Calculated properties

## Cd4 Li8 Pd3 Sn1 (Pm3̄m)
LDA results
remark: doubtful: it includes the strain energy of another functional's geometry
mixing enthalpy with respect to Fm3̄m Li₂CdPd and Fm3̄m Li₂CdSn: 13.04 meV atom⁻¹